Simulation summary

Q: What does r2SCAN meta-GGA give for the Cr2RuV3(110) surface in P4/mmm, No. 123 (8.2 Å film)?
A: The surface energy is 3.2 J/m^2.

Task: estimate the DFT (PBEsol) result for a neutral Mg vacancy in Mg2Ga3AlO8 in C2/m (28-atom cell).
Answer: total spin moment m_s of the cell 2 μ_B and largest single-site spin moment (m_max) 0.343 μ_B

Task: estimate the DFT (PBEsol) result for the InNa5S4(001) surface in P2_1/m, No. 11 (15.6 Å film).
Answer: calculated band gap 2.2 eV

Q: What does DFT-LDA give for the AlRu2Si(110) surface in P4/mmm, No. 123 (8.3 Å film)?
A: The work function Φ is 5.2 eV.